Simulation summary

Formula & Space group & Theory & Computed band-gap energy [eV] \\
\hline
Li2InAlS2TeSe & P1 & TPSSh & 2.9 \\